DFT results

F-doped InGaZnO₄ (R3m, 1% of O sites, 4.9×10²⁰ cm⁻³), Ga and Zn in different layers, q = 0 dopant with periodic images, nearest neighbors 1 Ga and 3 Zn, r2SCAN lattice of the undoped host, site point group 3m, no SOC
functional: DFT (r2SCAN)
remark: not checked against measurements; another form is close in energy, and other methods may prefer it
relative band velocity at EF (doped/undoped, with the dopant-array band-folding correction): 1
fraction of spectral weight remaining in the unfolded band at the Fermi surface (FS): 99 %
site-projected band weight on F (Fermi surface): 0.3 %
pre-doping band weight on the replaced atom at EF: 0.5 %

decomposition of surface-bound Ni(PF₃) to Ni* and PF₃* on Al-terminated NiAl (100)
functional: harmonic transition-state theory on r²SCAN+rVV10//rev-vdW-DF2
remark: the same calculation in rev-vdW-DF2 missed its lab check on barriers; only an estimate, as no saddle converged
log10 of the rate constant of the forward reaction in s⁻¹ at 200 °C: -1.0
log10 of the rate constant of the forward reaction in s⁻¹ at 300 °C: 1.5
log10 of the rate constant of the forward reaction in s⁻¹ at 400 °C: 3.2
base-10 logarithm of the per-site reverse rate constant in s⁻¹ at 300 °C and unit coverages: -2.2

SiO₂(101) (α-cristobalite, 4.9 single silanols/nm²), reaction O-Ta(NMe2)4* + NH2 → O-Ta(NMe2)3(NMeCH2)* + NH3 (hydrogen abstraction by a radical; following O-H* + Ta(NMe2)5 → O-Ta(NMe2)4* + HNMe2; the grafted Ta is bonded to one O of the surface), A_cell = 1.63 nm²
functional: rev-vdW-DF2//r²SCAN+rVV10
remark: not checked against measurements; depends by tenths of an eV on whether the radical is hydrogen-bonded; depends on whether the radical takes a hydrogen bond
E(TS) − E(adsorbed reactants): -0.05 eV
energy of the transition state with respect to the infinitely separated reactants: -0.28 eV
backward activation energy from the adsorbed product complex: 0.93 eV
overall activation energy (maximum energy increase from any state to any later state, including desorption): 0.12 eV

(V, Li) co-doped rutile TiO₂ with 3 V and 1 Li on Ti sites in 16 formula units, lowest-energy ordering found, stress-free lattice, symmetry P1, ideal rutile axes chosen so that a ≤ b, single domain, mechanically clamped response at 0 K
functional: r²SCAN+rVV10 with PBEsol's Born charges and ε∞
remark: this method missed its lab check; functionals disagree on whether it's polar; the cell is polar, so this may be a frozen ferroelectric's response; undoped rutile TiO2 comes out much too soft
lowest principal value of the static dielectric constant κ: 105
median eigenvalue of the static permittivity tensor εs: 179
maximum principal static relative permittivity: 700

Hf in place of one Si atom 0.6 Å below the Si-terminated hexagonal MoSi2(10-11) surface
functional: rev-vdW-DF2
height of the hafnium atom over the uppermost atoms of the pristine surface: -0.12 Å
Hf displacement from the ideal lattice site: 0.49 Å
closest hafnium–silicon contact distance: 2.73 Å
closest hafnium–molybdenum contact distance: 2.81 Å
net charge on hafnium (Bader partitioning): 1.18 e
largest atomic displacement in the host lattice: 0.10 Å

the reaction HCHO* → CH2* + O* on Ir(111) precovered with 1.9 (Cp) per nm², 1.61 nm² cell
functional: RPBE//rev-vdW-DF2
remark: the layer has a lower arrangement that the search missed; the clean surface's cell may differ in width
change in apparent activation energy relative to the clean surface, both measured from the gas phase: 0.15 eV

4H-silicon carbide, vacancy–N complex (VC–NC), hexagonal and quasi-cubic C sites, net spin 0 μB at charge +1 and 1 μB at charge 0, metastable configuration at charge 0
functional: HISS
remark: this method missed its lab check
ε(+1/0) − Ev: 2.59 eV
Ec − ε(+1/0): 1.09 eV

adsorbate-free Cu (111) facet, Cl atom (bonded to Al, and to Cu of the surface; Cl-Al 2.17 Å, Cl-surface Cu 2.56 Å; one of 2 alike) of intact adsorbed Al2Cl6, adsorbate coverage of 1.14 per nm²
functional: PBEsol ΔSCF on r²SCAN+rVV10 geometries
remark: its lab check passed, but had no case like this; partly dissociated, with a bond stretched by over 18%; at best metastable, as a reacted form is lower
BE(Cl 2p3/2) relative to the Fermi edge with single-line experimental calibration: 199.17 eV

H/Ge(111) at a coverage of one H on every top-layer Ge atom, etch step (*Ge)GeF3 + HF(g) + NH3(g) → *GeH + GeF4(g) + NH3(g) (HF breaking the last Ge-Ge back bond, with NH3 as the proton's relay; once the site has reacted with 2 HF), A_cell = 1.25 nm²
functional: r²SCAN+rVV10
remark: the saddle covers only a later part of the step
transition-state shift in the cell's outward dipole moment, referenced to the surface before the step: 1.02 e Å
Hirshfeld partial charge on the reacting fluorine in the transition state: -0.17 e
Hirshfeld partial charge on the reacting nitrogen in the transition state: -0.12 e

cleavage of the Sc–O bond by aqueous OH⁻ in the ScCl₂(H₂O)-OSc(OH)₂(H₂O) cluster model of Sc₂O₃, 3 additional explicit water molecules, 1 M etchant, hydrolysis
functional: B3LYP-D4/C-PCM
remark: this method missed its lab check; the metal has fewer neighbors than in many solids, so may react far more easily than its film; the metal may hold too few waters; ωB97M-V's barriers on metals are below measured ones; forms with a further bridge, which can be much lower, were left out
ΔG(lower → upper point) at T = 25 °C using the barrier-determining pair from ωB97M-V: 46.3 kJ/mol

MnCl2(10-14), reaction Mn(PEt3)* + 2 Cl* → Mn vacancy + MnCl2(PEt3)(g) at a top Mn atom (originally bonded to 5 Cl), 1.58 nm² cell
functional: RPBE//r²SCAN+rVV10
remark: not checked against measurements
energy required for desorption of the etch product: 0.61 eV

a-In-Ga-O (cation ratio In:Ga = 1:5), O atom (bonded to 1 In and 2 Ga; 2.72 Å from the defect) at an O vacancy holding two H (charge +2; as one H on metal and a hydroxyl; the missing O was bonded to 1 In and 2 Ga; nearest metals Ga at 1.8 Å, Ga at 1.9 Å, In at 2.5 Å, Ga at 3.2 Å and Ga at 3.6 Å)
functional: LAK on r²SCAN geometries
remark: such values missed their lab check; a learned potential made the glass
¹⁷O C_Q: 4.12 MHz

O* on Ni-terminated delta-Ni₂Si(100), axes b < a < c, pre-covered by 15.3 Si*/nm², slab cell with a surface area of 1.05 nm²
functional: optB88-vdW//rev-vdW-DF2
remark: the same calculation in rev-vdW-DF2 missed its lab check on clean surfaces
formation energy referenced to gas-phase H₂O and H₂: -1.55 eV
adsorption energy difference from the bare surface (positive if weaker): -1.20 eV

dmap adsorbed on Al/Cu-terminated θ-CuAl2(101), dmap: 1-dimethylamino-2-propoxide
functional: r²SCAN+rVV10//rev-vdW-DF2
remark: the same calculation in rev-vdW-DF2 missed its lab check
E_f (vs. CH₄(g), H₂O(g), NH₃(g), H₂(g)): 2.83 eV

gas-phase electron-impact dissociation of the THF adduct CoCl₂(THF) into the ion pair CoCl(THF)⁺/Cl⁻, thf: tetrahydrofuran
functional: ωB97M-V//ωB97X-D3(BJ)
remark: not checked against measurements
0 K thermochemical limit for the reaction: 7.19 eV

single Mn atom adsorbed on Au(111)
functional: transition-state theory on RPBE with r²SCAN+rVV10's prefactor
remark: the same calculation in r2SCAN+rVV10 missed its lab check on barriers; the prefactor is assumed, and may be tenfold off
adatom-surface atom exchange rate per path at 25 °C: 1.9e+07 s⁻¹
adatom-surface atom exchange rate per path at 100 °C: 2e+08 s⁻¹
adatom-surface atom exchange rate per path at 250 °C: 2.9e+09 s⁻¹
adatom-surface atom exchange rate per path at 400 °C: 1.3e+10 s⁻¹

beta-Ga2O3 [C2/m], Re on Ga's site, on the Ga site with 4 O neighbours at a mean 1.84 Å, net spin 0 μB at charge +4 and 1 μB at charge +3, in a metastable form at charge +3
functional: DD-r²SCAN
remark: one vibration describes it poorly; such values missed their lab check
S (q = +4, from the q = +3 geometry): 52
energy of the effective phonon mode at charge +4, 1D configuration coordinate for the +4/+3 transition: 22 meV
S (q = +3, from the q = +4 geometry): 87
energy of the effective phonon mode at charge +3, 1D configuration coordinate for the +4/+3 transition: 17 meV
full width at half maximum of the emission band at 0 K for electron capture at charge +4: 0.41 eV

amorphous oxide with a metal composition of In:Ga:Zn = 2:1:2, 14 non-hydroxyl O atoms (those within 4 Å of the defect) at interstitial H (charge -1; as a hydroxyl; nearest metals Zn at 2.6 Å, In at 2.6 Å, In at 2.9 Å, In at 2.9 Å and In at 3.0 Å)
functional: DFT (r2SCAN)
remark: not checked against measurements; a learned potential made the glass; it may ionize in a larger cell; metals trap two of the electrons, and in HSE06 such forms are almost never as stable as charge +1; without the cell's charged background, about 0.2 eV higher per unit of positive charge
site-averaged initial-state O 1s CLBE shift relative to the same sites without the defect: -0.11 eV

hydrogen interstitial defect in amorphous In-Mg-Zn oxide of metal composition In:Mg:Zn = 3:1:2, avg. over sites
functional: hybrid DFT (HSE06)
remark: a learned potential made the glass; not checked against measurements; leaves out levels buried in the valence band, so may be too shallow; some of its traps are shallow in r2SCAN, and may ionise in a larger cell
filled defect level Ed − E_CBM (Kohn-Sham), charge -1, as a hydroxyl beside two trapped electrons: -0.80 eV

amorphous oxide with a metal composition of In:Ga:Zn = 4:2:3, Zn atom (bonded to 4 O; 3.62 Å from the defect) at an O vacancy holding one H (charge -1; as H on metal; the missing O was bonded to 2 In and 1 Ga; nearest metals In at 1.8 Å, In at 1.8 Å, Ga at 2.1 Å, In at 3.1 Å and Ga at 3.2 Å)
functional: DFT (r2SCAN)
remark: not checked against measurements; a learned potential made the glass; it may ionize in a larger cell; metals trap two of the electrons, and in HSE06 such forms are almost never as stable as charge +1; without the cell's charged background, about 0.2 eV higher per unit of positive charge; with the core hole its sign may differ
Zn 1s binding energy shift in the initial-state approximation, relative to the Zn mean in the pristine film: -0.28 eV
initial-state chemical shift of the Zn 1s XPS binding energy from the same atom's defect-free value: -0.11 eV

bond-breaking step CH₃OH* → CH₃O* + hydrogen adatom on molybdenum (321) with a preadsorbed N(CH₃)₂ density of 3.6 nm⁻², slab cell with a surface area of 1.11 nm²
functional: RPBE//rev-vdW-DF2
remark: the reactant is unbound in this method, so this means little
energy barrier for the surface reaction from the adsorbed initial state: 0.32 eV

F on O's site in amorphous In-Ga oxide (In:Ga = 2:1), mean over sites
functional: HISS
remark: a learned potential made the glass; not checked against measurements; a lower hop is often missed; one hop doesn't show how mobile it is; the sites that gave a value needn't be typical
minimum F jump barrier, charge state +1: 1.46 eV

surface reaction Si₃H₈* → SiH₃SiH₂SiH₂* + H* on CsCl-type RuSi (110), Ru/Si-terminated, carrying 12.3 O per nm² beforehand, slab cell with a surface area of 0.97 nm²
functional: rev-vdW-DF2
remark: this method missed its lab check on clean surfaces' barriers; the layer has a lower arrangement that the search missed; the surface itself rearranges; counts from the reactant's rearranged layer; the search may have missed a lower arrangement of the layer; may include a further rebuilding of the surface; any barrier to entering the layer is left out
transition-state energy relative to the gas-phase reactant: 0.09 eV

bilayer of GaSe-type Ga2SeTe (Te-Ga-Ga-Se from the bottom) on SnSe2 midway between AbC AccA and AbC BaaB stacking, bottom-up stacking notation, uppercase anions, strained into a commensurate 1×1 cell
functional: optB86b-vdW
remark: not checked against measurements; rough, as the gap is nearly or fully closed; sensitive to the choice of valence shells
energy relative to AbC AccA stacking: 27.38 meV per unit cell
van der Waals gap (distance between facing atomic planes): 3.329 Å

a regular Si-Si bond near the interface of SiO2 on Si0.5Ge0.5(001) strained to Si, 1.6 Å into the Si0.5Ge0.5 from interface 1, total charge 0, reaction: Si-Si + NH3 → Si-NH2 + H-Si
functional: DFT (r2SCAN)
remark: one path at one site in one model; an end point may not be fully relaxed; the start differs between HSE06 and r2SCAN; only H's modes are counted; not checked against measurements
vibrational zero-point term in the forward activation barrier for ¹H: -0.166 eV
ΔE_ZPE‡ (forward, D): -0.117 eV
zero-point vibrational energy correction to the reverse activation barrier, ordinary hydrogen (¹H): -0.060 eV
zero-point shift of the backward barrier, ²H: -0.042 eV
ZPE correction to the reaction energy (H): -0.106 eV
change in reaction energy due to zero-point energy, deuterated: -0.075 eV

elementary step H₂* → 2 H* on the Al-terminated (110) surface of Al₃Ti bearing 8.6 preadsorbed I per nm², slab cell with a surface area of 1.4 nm²
functional: harmonic transition-state theory on optB88-vdW//rev-vdW-DF2
remark: the same calculation in rev-vdW-DF2 missed its lab check on clean surfaces' barriers; the surface itself rearranges; the layer rearranges into a lower form than its reference; the layer has a lower arrangement that the search missed; counts from the reactant's rearranged layer; the top may be too high, as its layer is in a higher form than the reactant's; the search may have missed a lower arrangement of the layer; may include a further rebuilding of the surface; a lower path may have been missed; DFT didn't follow the whole path
log10 of the rate constant of the forward reaction in s⁻¹ at 200 °C: -4.3
log10 of the rate constant of the forward reaction in s⁻¹ at 300 °C: -1.8
log10 of the rate constant of the forward reaction in s⁻¹ at 400 °C: -0.1

an O dangling bond (backed by three Hf) with added H near the interface of amorphous HfO2 on monolayer MoS2, 1.5 Å into the amorphous HfO2 from interface 2
functional: HSE06+D3(BJ)
remark: one site in one model; the defect moves or rebonds away from this site; a lower structure may be missing; not checked against measurements
binding energy (positive if bound) relative to interstitial H 5.4 Å into the amorphous HfO2 (Fermi level at the VBM of monolayer MoS2): -0.77 eV

cubic lanthanum(III) oxide [Ia3̄], P at an interstitial site (Pᵢ), Δμi = 0 for all elements, relative to the elemental phases
functional: hybrid DFT (HSE06)
remark: a lower state may be missing; an unsure finite-size correction; not checked against measurements
ΔHf (EF = E_VBM + Eg/2): 0.01 eV
equilibrium charge state for a mid-gap Fermi level: 5 e
E_form at the VBM (q = +5): -12.35 eV

amorphous oxide with a metal composition of In:Ga:Zn = 10:1:1, O atom (of those within 4 Å) whose 1s level changes most at an O vacancy (charge 0)
functional: HSE06 on r²SCAN geometries
remark: such values missed their lab check; a learned potential made the glass; some sites may ionize in a larger cell; some sites aren't minima in HSE06; some sites include a lasting rearrangement of the glass
mean ¹⁷O abs(C_Q), 8 sites bonded to 4 In: 2.55 MHz

a-In-Zn-O (cation ratio In:Zn = 1:5), O atom (bonded to 4 Zn at 1.93 to 2.00 Å), pristine, quenched model 5
functional: r²SCAN with semicore states
remark: such values missed their lab check; a learned potential made the glass
¹⁷O C_Q: -1.73 MHz

Si(111):F with one F per top Si, etch step (*Si)3SiF + NF3(g) → (*Si)2SiF2 + *Si(NF2) (NF3 breaking the Si-Si back bond), 1.15 nm² slab cell
functional: HSE06-D3(BJ)//r²SCAN+rVV10 with a ωB97M-V cluster correction
remark: not checked against measurements
adsorption energy E_ads prior to reaction, with negative values for exothermic adsorption: -0.12 eV

rutile SnO2 [P42/mnm], In on Sn's site next to interstitial H, charge +1, spin 1/2, about C1 symmetry, nucleus: O with 2 Sn at 2.17 to 2.18 Å and 1 In at 2.30 Å, with the most spin
functional: r²SCAN on HSE06 geometries
remark: in a test radical the isotropic part was over 25% off the all-electron value
¹⁷O A_iso: -78.2 MHz
electron–nuclear dipolar coupling constant T for ¹⁷O (A∥ = A_iso + 2T): -100 MHz